| Compound | Case | Theory | Remark | Result |
|---|---|---|---|---|
| pristine Ru(0001) | C atom (in C5H5; bonded to H and 2 C, and to 2 Ru of the surface) of the adsorbed product of the step RuCp2 → Ru(C5H5)* + C5H5*, surface coverage 0.99 nm⁻² | r²SCAN ΔSCF on r²SCAN+rVV10 geometries | not checked against measurements; the product may have lower forms | C 1s core-level shift relative to C bonded to H, 2 C and Ru in gas-phase RuCp2 (adsorbate-free surface's work function added) -0.54 eV; initial-state part of the C 1s shift (relative to C bonded to H, 2 C and Ru in gaseous RuCp2, after adding the adsorbate-free surface's work function) 2.06 eV; final-state (screening) part of the C 1s shift (relative to C bonded to H, 2 C and Ru in gaseous RuCp2, after adding the adsorbate-free surface's work function) -2.60 eV |
| the reaction HCl* → Cl* + H* on Ir(111) precovered with 5.8 O per nm² | 1.03 nm² cell | RPBE//rev-vdW-DF2 | an adsorbed state may be short-lived | activation energy from the adsorbed reactant 0.20 eV |